| Compound | Method | Remark | Theoretical E_g including tail states [eV] |
|---|---|---|---|
| amorphous Si44La36Al20 oxide | DFT (r2SCAN) | a learned potential made the glass | 4.50 |
| non-crystalline Si24.2Mg14.8O56.7N4.3 | DFT (r2SCAN) | a learned potential made the glass | 3.62 |
| non-crystalline Al-Si-O (cation ratio Al:Si = 55:45) | hybrid DFT (HSE06) | a learned potential made the glass | 5.44 |
| amorphous Si61Ta39 oxynitride with 34% N | hybrid DFT (HSE06) | a learned potential made the glass | 3.32 |
| non-crystalline Si15.2Al13.7Ta9.1O39.1N23 | hybrid DFT (HSE06) | a learned potential made the glass | 3.68 |
| non-crystalline Si-Ta-O (cation ratio Si:Ta = 71:29) | hybrid DFT (HSE06) | a learned potential made the glass | 5.34 |
| non-crystalline Al-Si-Sc-O (cation ratio Al:Si:Sc = 50:35:15) | hybrid DFT (HSE06) | a learned potential made the glass | 5.64 |
| non-crystalline Mg20.4Si20.4O55.7N3.6 | hybrid DFT (HSE06) | a learned potential made the glass | 4.70 |
| amorphous Si39Al30Y19Ta12 oxynitride with 20% N | hybrid DFT (HSE06) | a learned potential made the glass | 4.32 |
| non-crystalline Si19.2Ta15.7O39.7N25.4 | hybrid DFT (HSE06) | a learned potential made the glass | 3.11 |
| non-crystalline Si29.9Mg6.6O57.8N5.7 | hybrid DFT (HSE06) | a learned potential made the glass | 5.20 |
| non-crystalline Ta-doped SiO2 (21 cation % Ta) | DFT (r2SCAN) | a learned potential made the glass | 4.14 |